First-principles data

| Formula | Space group | Case | lab value | Method | Work function Φ [eV] |
|---|---|---|---|---|---|
| BaHf4S8 | R-3m | (01-12) slab, terminated by 2 S over BaHf2 | - | r²SCAN+rVV10 | 3.5 |
| Sr2GdO4 | Pbam | (101) slab, terminated by O over O | - | r2SCAN meta-GGA | 4.2 |
| BaMgIn11 | C2/m | (021) slab, terminated by a half layer of In over BaIn4 | - | r2SCAN meta-GGA | 3.6 |
| TiCrC2 | P6_3/mmc | (0001) slab, terminated by a half layer of Cr over C | - | r2SCAN meta-GGA | 3.9 |
| Nb4CoSi | P4/mcc | (100) slab, terminated by a half layer of Si over Nb | - | r2SCAN meta-GGA | 4.3 |
| PtP2O7 | P2_1/c | (11-1) slab, terminated by O over O (out of 3 O), O, P, PO2, O, 2 O (out of 3 O) and O | - | r2SCAN meta-GGA | 8.8 |
| SrIr2P2 | P3_221 | (10-10) slab, terminated by P over Sr | - | r2SCAN meta-GGA | 3.3 |
| Ta4AlGeC2 | P-6m2 | (0001) slab, terminated by Ta over C, Ta and Al | - | r2SCAN meta-GGA | 4.9 |
| Heusler Ni2MnAl | - | (110) slab, terminated by Ni2MnAl over Ni2MnAl | - | r2SCAN meta-GGA | 4.7 |
| LaTi2Al20 | Fd-3m | (111) slab, terminated by 3 Al over 3 Al and 6 Al | - | r2SCAN meta-GGA | 4.5 |
| Cu2ZnSnTe2Se2 | C2 | (001) slab, terminated by Te over Zn | - | r²SCAN+rVV10 | 5.4 |
| SrMgPdSn2 | P4/nmm | (001) slab, terminated by Pd over 2 Sn | - | r2SCAN meta-GGA | 4.6 |
| BaV8O16 | P-1 | (011) slab, terminated by 2 O over 2 V | - | r2SCAN meta-GGA | 5.7 |
| Co4Si | I4/m | (110) slab, terminated by Co over Co and Co | - | r2SCAN meta-GGA | 4.3 |
| TaPd | P4/nmm | (101) slab, terminated by Ta over Pd | - | r2SCAN meta-GGA | 3.8 |
| ScTi2N3 | Immm | (010) slab, terminated by ScTi2N3 over ScTi2N3 | - | r2SCAN meta-GGA | 2.5 |
| L10 VRh | - | (001) slab, terminated by V over Rh | - | r2SCAN meta-GGA | 4.7 |
| GdB6 | Pm-3m | (111) slab, terminated by 3 B over Gd | GdB6 (Pm-3m): work function = 2.55 eV | r2SCAN meta-GGA | 4.2 |
| CaSc2S3 | P-3m1 | (10-12) surface, ending in ScS over CaS | - | r2SCAN meta-GGA | 2.3 |
| YAu2 | I4/mmm | (110) slab, terminated by YAu2 over YAu2 | - | r2SCAN meta-GGA | 3.8 |
| magnetite (Fe3O4) | - | (311) slab, terminated by O (out of 4 O) over Fe, 4 O and Fe | Fe3O4 (magnetite, Fd-3m): work function = 5.2 eV (approximate value) | r2SCAN meta-GGA | 5.3 |
| CeGa6 | P4/nbm | (100) slab, terminated by 2 Ga over 2 Ga | - | r2SCAN meta-GGA | 4.2 |
| Sr14Sn3As12 | R3 | (11-20) slab, terminated by As over Sr | - | r²SCAN+rVV10 | 3.6 |
| CaNi2Si | P6_3/mmc | (0001) slab, terminated by a half layer of Ca over Ni | - | r2SCAN meta-GGA | 2.3 |
| CuMnCrO4 | Imma | (110) slab, terminated by Cu over 2 O | - | r2SCAN meta-GGA | 4.3 |
| AgF | P6_3/mmc | (10-10) slab, terminated by Ag over 2 F | - | r2SCAN meta-GGA | 5.3 |
| ThRhSn | P-62m | (11-21) slab, terminated by RhSn over Th | - | r2SCAN meta-GGA | 4.0 |
| Fe3AlGe | R-3m | (0001) slab, terminated by 2 Ge over Fe3Al | - | r2SCAN meta-GGA | 5.1 |
| Li3Ga2 | R-3m | (01-12) surface, ending in half a plane of Li over Li and Ga | - | r2SCAN meta-GGA | 3.0 |
| Y10Sn3Sb3 | P-62m | (0001) slab, terminated by a half layer of Y over Y3Sb3 | - | r2SCAN meta-GGA | 2.8 |
| Fe2Ga3 | P-3m1 | (11-20) slab, terminated by Fe2Ga3 over Fe2Ga3 | - | r2SCAN meta-GGA | 4.6 |
| Zr2Ru3Sb2 | R3m | (01-12) slab, terminated by Ru over 2 Zr | - | r2SCAN meta-GGA | 3.8 |